First-principles data

crystal  symmetry  case  method  result
CrB-type NbB  Cmcm  at 600 K  r²SCAN  frequency below which phonons contribute 50% of κL 175 1/cm; frequency below which phonons contribute 90% of κL 211 1/cm
LaY3S6  P21/m  holes  HSE06 + SOC  thermoelectric power (TEP) at 900 K with doping of 1e+18 per cubic centimetre 597 uV/K; thermoelectric power (TEP) at 900 K with doping of 1e+19 per cubic centimetre 399 uV/K; thermoelectric power (TEP) at 900 K with doping of 1e+20 per cubic centimetre 206 uV/K; thermoelectric power (TEP) at 900 K with doping of 1e+21 per cubic centimetre 51 uV/K
magnesium tantalum oxide Mg3Ta2O8  Cmce, #64  -  r²SCAN  rms atomic displacement of magnesium per Cartesian direction at 298 K 0.075 Å; rms atomic displacement of tantalum per Cartesian direction at 298 K 0.063 Å; rms atomic displacement of oxygen per Cartesian direction at 298 K 0.082 Å
AuSbTe  C2/c, #15  -  r2SCAN+rVV10  calculated Eg 0.23 eV